Simulation summary

* Cd12Mo in Im-3, No. 204: OFR2 density of states within about 0.4 eV of the Fermi level 0.444 states/eV per atom
* Cu9Mn2Sb in P4/mmm, No. 123, at 1.5 GPa: PBEsol+SOC density of states within about 0.4 eV of the Fermi level 0.537 states/eV per atom, largest spin moment on one atom 3.628 μB, largest orbital moment on one atom, in size 0.012 μB